{"formula": "FeMn₂Pb", "sg": "P4/mmm, #123", "xc": "HSE06", "density of states within about 0.4 eV of the Fermi level [states/eV per atom]": 0.279, "spin polarisation near the Fermi level [%]": -4.37, "largest spin moment on one atom [μB]": 4.392}
{"formula": "As₂TiVZr₂", "sg": "Immm, #71", "xc": "SCAN+rVV10", "density of states within about 0.4 eV of the Fermi level [states/eV per atom]": 0.463}
{"formula": "C₂MoSiTi₂", "sg": "P-6m2, #187", "xc": "HSE06", "density of states within about 0.4 eV of the Fermi level [states/eV per atom]": 0.322}
{"formula": "In₄Mn", "sg": "Im-3m, #229", "xc": "MVS", "density of states within about 0.4 eV of the Fermi level [states/eV per atom]": 0.368, "largest spin moment on one atom [μB]": 3.055}